{"formula": "NbW2Mo3", "sg": "Cmm2", "xc": "GGA-PBE", "remark": "without LO-TO splitting", "highest Γ-point phonon frequency [cm^-1]": 248}
{"formula": "LiBC5", "case": "(010) film, about 12 Å thick ({10-10} on the underlying hexagonal axes)", "xc": "GGA-PBE", "electron affinity χ [eV]": 4.95}